DFT results

We ran r2SCAN on Nb$_{9}$O$_{21}$(PO$_{4}$) (C2, #5) and found that its average electron effective mass is 1.50 m_e.